Computed values

Formula; Case; Method; Peak force opposing SiF ejection [eV/Å]; SiF height relative to its initial position at maximum force [Å]; SiF desorption angle, measured from the normal as it comes clear [deg]; Parallel kinetic energy E∥ of SiF on clearing the surface [eV]; Kinetic energy of SiF in its center-of-mass frame as it clears the surface [eV]; Slab kinetic energy at the moment of SiF escape [eV]
Si(111), with one Cl on each top Si atom, then modified (Cl replaced by F: 0.9 per nm²); recoil ejection of SiF from the surface, kick along the outward normal to the group SiF as a whole, which has 3 Si-Si bonds to the surface and whose Si lies 2.07 Å below the highest atom, 1.15 nm² cell at 0 K, one trajectory after a recoil of 7.732 eV; r²SCAN molecular dynamics; 4.55; 1.03; 3; 0.00; 0.01; 0.69